Computed values

| crystal | symmetry | theory | density of states within about 0.2 eV of the Fermi level [states/eV per atom] |
|---|---|---|---|
| Sc5Sb4Se | Immm | HSE06 | 0.211 |